compound  symmetry  functional  Poisson's ratio (Voigt–Reuss–Hill average)  longitudinal wave speed cL in a polycrystal [km/s]  polycrystalline shear wave velocity [km/s]  elastic-constant Debye temperature TD [K]
VMoIrAu  Pmmm, No. 47  PBEsol  0.275  5.537  3.085  419.1
Pt3Mg  Cmmm, No. 65  PBEsol  0.321  4.439  2.282  308.2
HfAg3S4  P-43m, No. 215  HISS  0.311  2.813  1.474  159.1
NbNi2  Immm  PBEsol  0.359  5.804  2.719  391.4